Calculated properties

Ti0.5Ta0.5Fe2 [#194], configurationally random alloy by r²SCAN → mean absolute spin magnetic moment within Ti atomic spheres 0.94 μB, mean absolute spin magnetic moment within Ta atomic spheres 0.40 μB, mean absolute spin magnetic moment within Fe atomic spheres 2.48 μB
Co0.25Zn0.75PtF6 [#148], configurationally random alloy by r2SCAN+U → mean absolute spin magnetic moment within Co atomic spheres 2.64 μB
Al0.875Mo0.125N [#186], configurationally random alloy by r²SCAN → mean absolute spin magnetic moment within Mo atomic spheres 0.31 μB
Ti3.667V1.333Te4 [#87], configurationally random alloy by r²SCAN → mean absolute spin magnetic moment within Ti atomic spheres 1.00 μB, mean absolute spin magnetic moment within V atomic spheres 1.80 μB
Sr2V0.125Ti0.875O4 [#139], configurationally random alloy by r2SCAN+U → mean absolute spin magnetic moment within V atomic spheres 0.76 μB
B0.933Mn0.067N [#194], configurationally random alloy by r2SCAN+rVV10 (remark: The cell didn't keep the structure that is given, since its atoms moved up to 1.2 Å from their sites and it was strained by 9%, so its values are those of a distorted form) → mean absolute spin magnetic moment within Mn atomic spheres 2.86 μB
Fe1.5Ti0.5O3 [#167], configurationally random alloy by r2SCAN+U → mean absolute spin magnetic moment within Fe atomic spheres 3.71 μB, mean absolute spin magnetic moment within O atomic spheres 0.05 μB
GdAl0.375Sc0.625O3 [#62], configurationally random alloy by r²SCAN → mean absolute spin magnetic moment within Gd atomic spheres 6.85 μB
Bi2Ge0.25Mn0.75Te4 [R-3m], random alloy by r2SCAN+rVV10 → mean absolute spin magnetic moment within Mn atomic spheres 4.46 μB
Ni1.5Zn0.5P2O7 [#12], configurationally random alloy by r2SCAN+U → mean absolute spin magnetic moment within Ni atomic spheres 1.73 μB
V0.75Ti0.25O2 [C2/m], random alloy by r2SCAN+U → mean absolute spin magnetic moment within V atomic spheres 0.78 μB
B0.938Fe0.062As [#216], configurationally random alloy by r²SCAN → mean absolute spin magnetic moment within Fe atomic spheres 2.00 μB
V0.1Ti0.9O2 [#62], configurationally random alloy by r2SCAN+U → mean absolute spin magnetic moment within V atomic spheres 0.75 μB
Sc0.75Ti0.25Te [#194], configurationally random alloy by r2SCAN+rVV10 → mean absolute spin magnetic moment within Ti atomic spheres 1.51 μB
Al0.867Mn0.133As [#216], configurationally random alloy by r²SCAN → mean absolute spin magnetic moment within Mn atomic spheres 3.90 μB
Sr2V0.75Fe0.25O4 [#139], configurationally random alloy by r2SCAN+U (remark: One of its two starts of the spins gave no result, and may have been far lower, so its energies are only upper limits) → mean absolute spin magnetic moment within V atomic spheres 0.51 μB, mean absolute spin magnetic moment within Fe atomic spheres 3.88 μB